First-principles data

Within r2SCAN+rVV10, Hf(NMe2)4 adsorbed on Si0.5Ge0.5(100), with OH on each dimer's Si and H on its Ge, on alternate sides of the row (adsorbed without dissociation, 0.82/nm²) (remark: one random arrangement of the alloy; at best metastable, as a reacted form is lower in r2SCAN+rVV10) is found to have a deformation energy of the surface of 2.19 eV, a deformation energy of the adsorbate of 1.22 eV, an interaction energy of the deformed adsorbate and surface of -4.59 eV and a nonlocal dispersion term of the adsorption energy of -0.78 eV.
H2S adsorbed on H-terminated 4H-SiC(000-1), with one H on each top C atom (adsorbed without dissociation, 1.02/nm²) was studied in ωB97M-V//r2SCAN+rVV10 (remark: not checked against measurements), where its adsorption energy (negative if bound) equals -0.17 eV.
Within PBEsol on r2SCAN geometries, In on Ir's site at the top of the slip by 1/6[11-2] on (111) in iridium (Ir) (space group Fm-3m) (remark: not checked against measurements) is found to have a segregation energy (on the site nearest the fault plane, negative if bound) of -0.322 eV.
Within HSE06 on r2SCAN geometries, an In atom (neighbours O at 2.05, 2.07, 2.10, 2.18 and 2.28 Å; nearest metal Zn at 3.00 Å; 3.04 Å from the defect) at interstitial H (charge 0; as H on metal; nearest metals Zn at 1.7 Å, In at 2.6 Å, In at 2.8 Å, In at 3.0 Å and Ga at 3.2 Å) in amorphous InGaZnO4 of low density (4.75 g/cm³) (remark: a learned potential made the glass; the structure isn't a minimum in HSE06; this form is never the stable one in HSE06) is found to have a net s spin on the atom (in its PAW sphere) of -0.001 electrons, a net p spin on the atom (in its PAW sphere) of -0.001 electrons and a net d spin on the atom (in its PAW sphere) of 0.000 electrons.
Within HSE06 (relaxed in HSE06), O-site F in amorphous In-Ga mixed oxide ([In]:[Ga] = 3:1) (O site originally coordinated by two Ga (1.89, 1.98 Å) and two In (2.15, 2.45 Å), Fermi level at the CBM, relative to ½F2 and ½O2) (remark: a learned potential made the glass; not checked against measurements; one site in one model) is found to have a formation energy (charge +1) of -1.00 eV and a formation energy (charge -1) of 2.12 eV.
Within RPBE + transition-state theory with a kT/h prefactor, a Ga dangling bond (backed by two As and one O) near the interface of Al2O3 on Ga-terminated GaAs(001) (0.5 Å into the GaAs from interface 2, the lower cation-terminated (001) face of GaAs against Al2O3, total charge 0, reaction: Ga• + H2 → Ga-H + H) (remark: one path at one site in one model; the released atom ends up bonded, not free; not checked against measurements) is found to have a log10 of the zero-point-corrected forward rate per second (at 125 °C) of 5.4, a log10 of the zero-point-corrected forward rate per second (at 400 °C) of 8.7, a log10 of the zero-point-corrected reverse rate per second (at 125 °C) of 10.2 and a log10 of the zero-point-corrected reverse rate per second (at 400 °C) of 11.6.
Within scalar-relativistic Hartree-Fock, an isolated neutral Y–Y atom pair (different orbitals for different spins, lowest state found) (remark: unlike r2SCAN's) is found to have a net number of unpaired spins (1.1 Å apart) of 4, a net number of unpaired spins (2 Å apart) of 4, a net number of unpaired spins (2.2 Å apart) of 4 and a net number of unpaired spins (2.6 Å apart) of 2.
C14 MgIr2 (at the r2SCAN equilibrium geometry) was studied in PBEsol, where its ballistic conductance per area (across the (0001) plane) equals 0.627 ×10¹⁵ S/m², its ballistic conductance per area (across the (10-10) plane) equals 0.657 ×10¹⁵ S/m², its ballistic conductance per area (across the (11-20) plane) equals 0.664 ×10¹⁵ S/m² and its ballistic conductance per area (across the (10-11) plane) equals 0.694 ×10¹⁵ S/m².
Within r2SCAN+rVV10, monoclinic HfO2 (P21/c) alloyed with La and Ta at 6.25% and 6.25% of the metal sites, respectively (relaxed lattice parameters and positions (zero stress), one Hf28La2Ta2O64 SQS, no configurational averaging) (remark: not checked against measurements) is found to have a mean optical permittivity of 4.65.
Within ωB97M-V//ωB97X-D3(BJ), the fragmentation of gaseous WFCl4⁺ to WFCl3⁺ and a neutral Cl atom (remark: not checked against measurements) is found to have a dissociation energy at 0 K of 2.44 eV.
gaseous WO2(OMe) (name: methoxodioxotungsten) was studied in ωB97M-V//ωB97X-D3(BJ), where its change in the cation's energy on relaxing from the neutral's geometry equals -0.56 eV and its change in the anion's energy on relaxing from the neutral's geometry equals -0.20 eV.
Within r2SCAN, Au_i in gallium nitride (GaN) (lowest formation energy configuration for each q) (remark: not checked against measurements) is found to have a lowest principal value of the elastic dipole (positive if it expands the crystal) (charge +2, Fermi level at the valence band top) of 26.9 eV, a middle principal value of the elastic dipole (positive if it expands the crystal) (charge +2, Fermi level at the valence band top) of 29.4 eV and a highest principal value of the elastic dipole (positive if it expands the crystal) (charge +2, Fermi level at the valence band top) of 37.5 eV.